Computed values

| formula | space group | case | functional | remark | result |
|---|---|---|---|---|---|
| SnHf3O8 | P2 | - | DD-r2SCANH with spin-orbit coupling | - | calculated band gap 6.53 eV |
| SrAl2Sb2O7 | R-3 | - | r²SCAN | - | ΔEf -2.54 eV atom⁻¹ |
| nickel orthotitanate (Ni2TiO4) | Fd-3m | (100) face | r²SCAN | - | adsorption energy E_ads of F at the r2SCAN level -0.116 eV |
| GaLaTe2 | P2_1/m | (011) face | r²SCAN | - | ionization potential (IP) 4.78 eV |
| Sr2ZnGe2O7 | P-421m | - | r2SCAN, Reuss's bound at 300 K | - | Reuss bulk modulus KR at 300 K (r2SCAN) 82.6 GPa |
| CuCoZr | Imma | - | r²SCAN | - | ΔEf -0.13 eV atom⁻¹ |
| ZrTiB2 | Amm2 | - | r²SCAN | - | ΔEf -0.77 eV atom⁻¹ |
| BGGS (BaGa2GeS6) | P1 | - | r²SCAN | - | ΔEf -1.10 eV atom⁻¹ |
| Rh3Fe4 | C2/m | - | r²SCAN | - | elastic shear modulus 80 GPa; Young's modulus (Y) 212 GPa |
| La2Ni | Pnma | - | GGA-PBEsol | - | theoretical density 7.37 g/cc; formation energy ΔEcp relative to the most competing phases 21 meV/atom; DOS(EF) 0.99 per eV per atom |
| ZnCd2Hg2Te5 | C2 | - | r2SCAN+rVV10 | - | elastic shear modulus 15 GPa; Young's modulus (Y) 41 GPa |
| IrBiO4 | P2_1/c | - | r2SCANh | - | volume 12.7 Å³/atom |
| NbLi7O6 | R3 | - | HSE | - | calculated smallest direct band-gap energy Eg,dir 5.60 eV |
| Cu2HgSnSe3S | Cm | interstitial H | a hydrogen-like model (on r2SCAN's band mass) | a hydrogen-like estimate | position of the defect's donor level below E_CBM 0.01 eV; deepest defect level measured from the nearest band edge 0.01 eV |
| Sn5Se7 | C2/m | - | r²SCAN | - | bulk elastic modulus 28 GPa |
| Ta2MnZn2O8 | C2/c | - | r²SCAN | - | theoretical density 7.52 g/cc; formation energy ΔEcp relative to the most competing phases 8 meV/atom; cohesive energy (E_coh) 5.95 eV atom⁻¹ |
| AlSc32Sb31 | Im-3m | - | r²SCAN | - | volume 23.7 Å³/atom |
| Ag2MgGaF7 | Imma | - | r²SCAN | - | bulk elastic modulus 83 GPa |
| SnNiS | P2_13 | - | r²SCAN | - | net magnetic moment μ 0.00 Bohr magnetons per atom |
| AlMg2AgS4 | I-42m | - | TASK | - | calculated offset of the lowest direct gap above the band gap from the TASK meta-GGA 0.24 eV |
| lutetium metaphosphate (LuP3O9) | Cc | - | r²SCAN | - | ΔEf -2.70 eV atom⁻¹ |
| Mn5La5O16 | P1 | neutral V_O, in the oxygen-rich limit | r²SCAN | - | defect formation energy 3.14 eV |
| HoZr3Ir2 | Pmc21 | - | r²SCAN | - | elastic shear modulus 34 GPa; Young's modulus (Y) 94 GPa |
| Ag6SiO8S | I4_1/amd | H_i | the study of a defect in HSE06 (with r2SCAN's lattice and size correction) | - | H⁺ interstitial formation energy at the valence band edge with respect to gas-phase H2 (HSE06 hybrid functional) -0.05 eV |